Simulation summary

DFT (r2SCAN) run on L12 GdAl₃, (210) facet finished: WF = 3.4 eV